orthorhombic TaTiNb4Mo6 (Cmmm, #65), 1 + 1 superlattice by OFR2 → density of electronic states g(E) within roughly 0.4 eV on either side of the Fermi level 0.917 states/eV per atom
monoclinic Ba2LiCuAs2 (C2/m, #12), 1 + 1 superlattice by r2SCAN-L (remark: doubtful: it includes the strain energy of another functional's geometry) → enthalpy of formation -0.91 eV atom⁻¹
1T-PdSe2 (P-3m1) by optB88-vdW → single-crystal elastic constant C33 53.54 GPa, single-crystal elastic constant C44 13.18 GPa, ν (Hill average) 0.325
wurtzite InP by PBEsol → modulus of rigidity (Hill average) 31.97 GPa, E_VRH 82.68 GPa, single-crystal elastic constant C11 112.8 GPa, single-crystal elastic constant C12 48.84 GPa, single-crystal elastic constant C13 36.42 GPa, single-crystal elastic constant C33 130.7 GPa; vs expt.: InP (F-43m): shear modulus 34 GPa; InP (zincblende, F-43m): Young's modulus 93.8 GPa (isotropic polycrystal average)
trigonal Hf4S2Se5Te (P3m1, #156) by MN12-SX → calculated energy gap 0.00 eV
orthorhombic NbCoGe (Pnma, #62) by PBEsol → atomic volume 13.8 Å³ per atom
trigonal CMo2 (P-3m1, #164) by r2SCAN → enthalpy of formation -0.10 eV atom⁻¹; vs expt.: CMo2 (cph metal sublattice): formation enthalpy -46 kJ/mol (298 K)
tetragonal DyVO4 (I4_1/amd, #141) by r2SCAN → maximum site-projected spin moment 4.919 μ_B; vs expt.: ordered moment 9 μB (for Dy, 1.85 K)
orthorhombic MoWFe6 (Amm2, #38), 1 + 1 superlattice by PET-OMat-S (machine-learned potential) → θD from the mean sound velocity 380.8 K
rhombohedral Ta2Nb2C3 (R3m, #160), 4 + 4 superlattice by r2SCAN+SOC (remark: doubtful: it includes the strain energy of another functional's geometry) → enthalpy of formation -0.73 eV atom⁻¹
trigonal MgCo2Zn3Sn2 (P3m1, #156) by MACE-MPA-0 (machine-learned potential) → modulus of rigidity (Hill average) 37.38 GPa, E_VRH 99.69 GPa, single-crystal elastic constant C11 173.6 GPa, single-crystal elastic constant C12 111.9 GPa, single-crystal elastic constant C13 49.81 GPa, single-crystal elastic constant C33 148.5 GPa
A15 V3Si (Pm-3n) by PBEsol → density of electronic states g(E) within roughly 0.4 eV on either side of the Fermi level 1.244 states/eV per atom
Zr8NiPtAl2 (P422) by r2SCAN → atomic volume 20.2 Å³ per atom
tetragonal Fe4MnCoPt4Ni2 (P4mm, #99), 1 + 1 superlattice by PBEsol+DMFT → maximum long-time d-shell magnetic moment in the paramagnetic phase 3.497 μ_B, largest unscreened (instantaneous) d-shell local moment 3.667 μ_B
monoclinic In2Cu5Ir5 (P2/m, #10), 1 + 1 superlattice by LDA (remark: doubtful: it includes the strain energy of another functional's geometry) → enthalpy of formation 0.38 eV atom⁻¹
BaSiGe (P2/m), 1 + 1 superlattice by PBEsol → density of electronic states g(E) within roughly 0.4 eV on either side of the Fermi level 0.277 states/eV per atom, modulus of rigidity (Hill average) 33.40 GPa, E_VRH 82.15 GPa, ν (Hill average) 0.230, longitudinal wave velocity of the polycrystalline aggregate 4.336 km/s, S-wave velocity of the polycrystalline material 2.568 km/s